DFT results

ordered HgS0.25Se0.75 [P3m1, no. 156]
functional: PET-OMat-S (machine-learned potential)
shear modulus (Hill average): 14.79 GPa
Young's modulus (Hill average): 39.78 GPa
elastic constant C11: 63.68 GPa
elastic constant C12: 35.74 GPa
elastic constant C13: 28.90 GPa
elastic constant C33: 70.48 GPa

CoNi3Ge2 [P4mm]
functional: r2SCAN-L
density of states within about 0.2 eV of the Fermi level: 0.700 states/eV per atom

RbBrCl2 [R-3m, no. 166], +1% (0001) biaxial strain
functional: GW (G0W0@PBE)
calculated band gap: 5.1 eV

Sc3AuGa3Ge2 [P-62m, no. 189], fixed Sc3NiGa3Ge2 cell
functional: r²SCAN
density of states within about 0.2 eV of the Fermi level: 0.512 states/eV per atom